Calculated properties

Within PBEsol ΔSCF on r²SCAN+rVV10 geometries, a surface Hf atom (bonded to 6 O, and to N of the adsorbate; 1.7 Å below the adsorbate-free surface's top heavy atom; one of 2 alike) beside intact adsorbed Hf(NEtMe)4 on hydroxylated monoclinic HfO2(-111), with 2.3 terminal OH and 2.3 bridging OH per nm² (coverage 0.76 per nm²) (remark: its lab check passed, but had no case like this; less sure for a transition metal in a compound) is found to have a core-level Hf 4f7/2 binding-energy shift (relative to the substrate's own line) of -0.07 eV.